DFT (r2SCAN) predicts that Cu substituting for B in Mg3BN3 (space group P4/mmm) (1 in 8) (remark: doubtful) has a net spin moment of the cell of 2 μB and a largest spin moment on one atom of 0.219 μB.
rVV10 gives Cl-site S (S_Cl) (site 2 of 3) in YBiCl6 (space group C2) (1 in 24) a net spin moment of the cell of 1 μB and a largest spin moment on one atom of 0.706 μB.
DFT (PBEsol) predicts that Cr-site vanadium (4-fold site) in MgCr5Se8 (space group I-4m2) (1 in 10) has a net spin moment of the cell of 31 μB and a largest spin moment on one atom of 3.555 μB.
TASK gives Mo-site Cd (Cd_Mo) in wolframite-type MgMoO4 (1 in 4) a net spin moment of the cell of 4.003 μB and a largest spin moment on one atom of 0.824 μB.
TASK predicts that Bi substituting for Ba in scheelite-type BaWO4 (space group I41/a) (1 in 4) has a net spin moment of the cell of 1 μB and a largest spin moment on one atom of 0.489 μB.
optB88-vdW predicts that the neutral S vacancy (V_S) (site 4 of 5) in KCr3S5 (space group C2/m) (36-atom cell) (remark: not the ground state; doubtful: the moment doesn't fit the electron count, so bands are partly filled on this k-mesh) has a net spin moment of the cell of 37.66 μB and a largest spin moment on one atom of 3.378 μB.
DFT (r2SCAN) predicts that Ra substituting for La in a sheet of LaTlI (1 in 8) (remark: doubtful: the moment doesn't fit the electron count, so bands are partly filled on this k-mesh) has a net spin moment of the cell of 0.556 μB and a largest spin moment on one atom of 0.032 μB.
hybrid DFT (HSE06) predicts that Al-site Cd (Cd_Al) in ScInAl2N4 (space group C2/m) (1 in 8) (remark: doubtful) has a net spin moment of the cell of 0.250 μB and a largest spin moment on one atom of 0.059 μB.
vdW-DF-cx predicts that a neutral O vacancy (3-fold site) in H8CdCuO4Cl4 (space group P-1) (36-atom cell) has a net spin moment of the cell of 2 μB and a largest spin moment on one atom of 0.538 μB.
DFT (PBEsol) gives the neutral Au vacancy (V_Au) in CsRbAuP (space group Amm2) (32-atom cell) (remark: doubtful: the moment doesn't fit the electron count, so bands are partly filled on this k-mesh) a net spin moment of the cell of 0.731 μB and a largest spin moment on one atom of 0.131 μB.
DFT (LDA) gives a neutral Ir vacancy in KIrS2 (space group R-3m) (28-atom cell) (remark: doubtful: the moment doesn't fit the electron count, so bands are partly filled on this k-mesh) a net spin moment of the cell of 0.803 μB and a largest spin moment on one atom of 0.066 μB.
DFT (PBEsol) gives In-site Pb (Pb_In) in Mg2In3GaO8 (space group R-3m) (1 in 12) (remark: doubtful) a net spin moment of the cell of 0.481 μB and a largest spin moment on one atom of 0.083 μB.
AM05 gives the neutral Pd vacancy (V_Pd) in ScPdNi2 (space group P4/mmm) (32-atom cell) (remark: doubtful) a net spin moment of the cell of 2.105 μB.
hybrid DFT (HSE06) gives Ru-site Fe (Fe_Ru) in Sr2RuNbO6 (space group Fm-3m) (1 in 4) (remark: doubtful: the run may have ended in a false, metastable or unconverged electronic or spin state) a net spin moment of the cell of 4 μB and a largest spin moment on one atom of 1.027 μB.
DFT (PBEsol) gives Bi-site Fe (Fe_Bi) in Ti4SnBiN2 (space group P-6m2) (1 in 4) (remark: doubtful) a net spin moment of the cell of 1.73 μB.
DFT (LDA) predicts that the neutral I self-interstitial (I_i) in GeI2 (space group R-3m) (36-atom cell) (remark: doubtful) has a net spin moment of the cell of 0.105 μB and a largest spin moment on one atom of 0.047 μB.